Simulation summary

MgS0.9375Te0.0625/ZnSe on ZnSe(001) by HSE06+SOC => electron barrier from the first layer into the second -0.491 eV, hole barrier from the first layer into the second -0.816 eV, calculated first layer's gap 3.630 eV, calculated second layer's gap 2.323 eV
W(110) (Im-3m)/CdS(10-10) (P6₃mc) by r2SCAN+rVV10 => shortest distance across 2.42 Å, interface dipole 0.46 eV
P-4m2 Si3Ge(112) [diamond structure (110)] on Fd-3m Ge(110) by HSE06 hybrid DFT (remark: not checked against measurements) => valence offset (film less substrate) -0.61 eV, conduction offset (film less substrate) -0.48 eV
In0.1875Al0.0625Ga0.75As/AlAs on GaAs(001) by HSE06+SOC => electron barrier from the first layer into the second 0.231 eV, hole barrier from the first layer into the second 0.619 eV, calculated first layer's gap 1.122 eV, calculated second layer's gap 1.971 eV